At the RPA@PBEsol//r²SCAN+rVV10 level, atomic Cl adsorbed on bare C54-TiSi2(001) (coverage 0.64 per nm²) (remark: not checked against measurements; the clean slab may have lower forms; the thin slab distorts; the surface is metastable, as it has a lower form; a bond of the surface opens) shows an adsorption energy (negative if bound) of -3.83 eV. At the RPA+rSE@PBEsol//r²SCAN+rVV10 level, GaMe3 adsorbed on fluorinated α-Al2O3(0001), with 15.3 bridging F per nm² (coverage 0.73 per nm², intact) (remark: not checked against measurements) shows an adsorption energy (negative if bound) of -0.33 eV. According to vdW-DF2, Hf(OMe)4 adsorbed on bare Co(0001) (coverage 0.68 per nm², intact) (remark: the same calculation in r2SCAN+rVV10 missed its lab check; counts from the monomer, though the vapour can be largely dimers) has an adsorption energy (negative if bound) of -0.79 eV. According to rev-vdW-DF2//r²SCAN+rVV10, SF6/a-HfO2 with 6.7 surface OH groups per nm² (coverage 0.84 per nm², intact) (remark: not checked against measurements; one small patch, and a learned potential made the glass) has an adsorption energy (negative if bound) of -0.32 eV. According to vdW-DF2, sulfur atom bound to the bare molybdenum(110) surface (coverage 0.89 per nm²) (remark: the same calculation in r2SCAN+rVV10 missed its lab check) has an adsorption energy (negative if bound) of -5.44 eV. At the optB88-vdW//rev-vdW-DF2 level, PH3 adsorbed on RhSi(011) (MnP type, b < a < c setting) with Si termination (remark: the same calculation in rev-vdW-DF2 missed its lab check) shows an adsorption energy E_ads (negative = bound) of -1.08 eV. At the rev-vdW-DF2 level, C2H2/Ru(10-11) (remark: this method missed its lab check) shows an adsorption energy E_ads (negative = bound) of -3.41 eV and a formation energy relative to CH4(g) and H2(g) of 1.10 eV. According to rev-vdW-DF2//r²SCAN+rVV10, acetic acid adsorbed on bare Ge(100), with buckled dimers (p(2×2)) (coverage 0.78 per nm², intact) (remark: the same calculation in r2SCAN+rVV10 missed its lab check) has an adsorption energy (negative if bound) of -0.76 eV. According to RPBE-D3//r²SCAN+rVV10, SiMe3(NMe2) adsorbed on fluorinated bixbyite Y2O3(111), with 3.1 bridging F per nm² (coverage 0.52 per nm², intact) (remark: not checked against measurements) has an adsorption energy (negative if bound) of -1.14 eV. At the r²SCAN+rVV10//rev-vdW-DF2 level, Cu(hfac)2 adsorbed on Al-terminated θ-CuAl2(001) precovered with 15.9 Al per nm² (1.83 nm² cell, hfac: hexafluoroacetylacetonate) (remark: the same calculation in rev-vdW-DF2 missed its lab check on clean surfaces; it may split as it lands) shows an adsorption energy E_ads (negative = bound) of -4.73 eV. According to HSE06-D3//r²SCAN+rVV10, HF adsorbed on Si(111), with one Cl on each top Si atom (coverage 0.87 per nm², intact) (remark: not checked against measurements) has an adsorption energy (negative if bound) of -0.13 eV. According to HSE06-D3//r²SCAN+rVV10, atomic Cl adsorbed on a free monolayer of h-BN (coverage 0.74 per nm²) (remark: not checked against measurements) has an adsorption energy (negative if bound) of -0.51 eV and an adsorption energy with respect to 1/2 Cl2(g) of 0.80 eV. According to ωB97M-V//r²SCAN+rVV10, SiF4 adsorbed on the clean AlN(10-10) surface (coverage 1.08 per nm², intact) (remark: not checked against measurements; at best metastable, as a reacted form is lower in r2SCAN+rVV10) has an adsorption energy (negative if bound) of -0.77 eV. At the r²SCAN+rVV10//rev-vdW-DF2 level, SiH2Cl2 adsorbed on Si-terminated PtSi(011) (axes b < a < c) (remark: the same calculation in rev-vdW-DF2 missed its lab check) shows an adsorption energy E_ads (negative = bound) of -0.40 eV and an E_form (ref. HCl(g), SiH4(g), H2(g)) of -2.07 eV. According to RPBE//rev-vdW-DF2, CH4 adsorbed at the Ni-terminated (100) face of δ-Ni2Si, with axes b < a < c (remark: the same calculation in rev-vdW-DF2 missed its lab check) has an adsorption energy E_ads (negative = bound) of 0.08 eV. According to r²SCAN+rVV10, Si2H6 on the unhydroxylated, clean rutile SnO2(110) slab (coverage 0.78 per nm², intact) (remark: not checked against measurements; depends on the slab's thickness; at best metastable, as a reacted form is lower in r2SCAN+rVV10) has an adsorption energy (negative if bound) of -0.97 eV. At the RPBE//rev-vdW-DF2 level, O2(ads) on Ir(111) (1.2 CH3C5H4/nm² preadsorbed) (1.61 nm² cell) (remark: the same calculation in rev-vdW-DF2 missed its lab check on clean surfaces) shows an adsorption energy E_ads (negative = bound) of -0.93 eV. At the HSE06-D3//r²SCAN+rVV10 level, Sn(NMe2)4 adsorbed on bare InP(110) (coverage 0.68 per nm², intact) (remark: the same calculation in r2SCAN+rVV10 missed its lab check; partly dissociated, with a bond stretched by over 18%; at best metastable, as a reacted form is lower in r2SCAN+rVV10) shows an adsorption energy (negative if bound) of -2.40 eV. According to optB88-vdW//rev-vdW-DF2, CH4 adsorbed on Ni/Si-terminated NiSi(010) (axes b < a < c) (remark: the same calculation in rev-vdW-DF2 missed its lab check) has an adsorption energy E_ads (negative = bound) of -0.16 eV. According to RPBE-D3//r²SCAN+rVV10, acetic acid adsorbed on fluorinated bixbyite In2O3(111), with 3.4 bridging F per nm² (coverage 0.56 per nm², intact) (remark: not checked against measurements) has an adsorption energy (negative if bound) of -1.16 eV. According to r²SCAN+rVV10//rev-vdW-DF2, Rh(acac)(cod) adsorbed on Rh(111) precovered with 10.2 H per nm² (1.57 nm² cell, acac: acetylacetonate, cod: 1,5-cyclooctadiene) (remark: the same calculation in rev-vdW-DF2 missed its lab check on clean surfaces; the slab's lower magnetic state isn't used) has an adsorption energy E_ads (negative = bound) of -3.02 eV and a ΔΔE_ads vs. clean surface (positive = weaker binding) of 0.36 eV. At the optB88-vdW//rev-vdW-DF2 level, HCHO adsorbed on Si-terminated IrSi(011) (axes b < a < c) (remark: the same calculation in rev-vdW-DF2 missed its lab check) shows an adsorption energy E_ads (negative = bound) of -1.78 eV and an E_form (ref. CH4(g), H2O(g), H2(g)) of 0.48 eV. According to r²SCAN+rVV10, AlMe3 adsorbed on a free monolayer of MoSe2 (coverage 0.66 per nm², intact) (remark: not checked against measurements; counts from the monomer, though the vapour can be largely dimers) has an adsorption energy (negative if bound) of -0.54 eV. According to RPBE-D3//r²SCAN+rVV10, MgCp2 adsorbed on dried amorphous SiO2, with strained, exposed Si and 1.4 free OH per nm² (coverage 0.69 per nm², intact) (remark: the same calculation in r2SCAN+rVV10 missed its lab check; partly dissociated, with a bond stretched by over 18%; one small patch, and a learned potential made the glass; the surface is metastable, as it has a lower form; at best metastable, as a reacted form is lower in r2SCAN+rVV10) has an adsorption energy (negative if bound) of -1.15 eV. According to r²SCAN+rVV10, benzaldehyde adsorbed on 4H-SiC(0001), with one OH on each top Si atom (coverage 1.02 per nm², intact) (remark: not checked against measurements; an idealized termination) has an adsorption energy (negative if bound) of -0.62 eV. At the RPA@PBEsol//r²SCAN+rVV10 level, AlCl3 adsorbate on a fluorinated anatase TiO2(101) slab with 5.2 nm⁻² terminal F and 5.2 nm⁻² bridging F (coverage 0.86 per nm², intact) (remark: not checked against measurements; counts from the monomer, though the vapour can be largely dimers) shows an adsorption energy (negative if bound) of -0.83 eV. According to rev-vdW-DF2//r²SCAN+rVV10, a substrate-free MoS2 monolayer with sulfur vacancies on 1/16 of its top-face S sites and adsorbed CHF3 (coverage 0.72 per nm², intact) (remark: not checked against measurements) has an adsorption energy (negative if bound) of -0.19 eV. At the RPBE//rev-vdW-DF2 level, CH3CCH adsorbed on the Si-terminated NbSi2(10-12) surface (remark: the same calculation in rev-vdW-DF2 missed its lab check) shows an adsorption energy E_ads (negative = bound) of -1.76 eV and a formation energy relative to CH4(g) and H2(g) of 3.21 eV. According to CCSD(T)-corrected RPA+rSE//r²SCAN+rVV10, SiCl4 adsorbed on β-Si3N4(0001) with 6.0 OH and 6.0 NH per nm² (coverage 0.67 per nm², intact) (remark: not checked against measurements; the surface is metastable, as it has a lower form) has an adsorption energy (negative if bound) of -0.36 eV. At the ωB97M-V//r²SCAN+rVV10 level, 2,2,6,6-tetramethyl-3,5-heptanedione (enol) adsorbed on hydroxylated monoclinic ZrO2(-111), with 4.5 bridging OH per nm² (coverage 0.56 per nm², intact) (remark: not checked against measurements; at best metastable, as a reacted form is lower in r2SCAN+rVV10) shows an adsorption energy (negative if bound) of -1.52 eV. At the rev-vdW-DF2 level, SiF2I2 adsorbed on the Si-terminated NiSi2(111) surface (remark: this method missed its lab check) shows an adsorption energy E_ads (negative = bound) of -0.49 eV and a formation energy relative to HF(g), SiH4(g), HI(g) and H2(g) of -4.25 eV. At the RPBE//rev-vdW-DF2 level, atomic Cl adsorbed on Mo/Si-terminated tetragonal MoSi2(110) (remark: the same calculation in rev-vdW-DF2 missed its lab check) shows an adsorption energy E_ads (negative = bound) of -3.26 eV and a formation energy relative to HCl(g) and H2(g) of -1.06 eV.